## a-InGaZnO4 (low density, 5.53 g/cc), O atom (bonded to 4 In; 3.14 Å from the defect) at interstitial H (charge +1; as a hydroxyl; nearest metals Zn at 2.4 Å, Ga at 2.5 Å, Ga at 2.5 Å, In at 2.6 Å and In at 3.0 Å)
DFT (r2SCAN) results
remark: not checked against measurements; a learned potential made the glass; without the cell's charged background, about 0.2 eV higher per unit of positive charge; with the core hole its sign may differ
initial-state O 1s binding-energy shift (relative to its element's mean in the defect-free film): 0.06 eV
initial-state O 1s binding-energy shift (relative to the same atom without the defect): 0.13 eV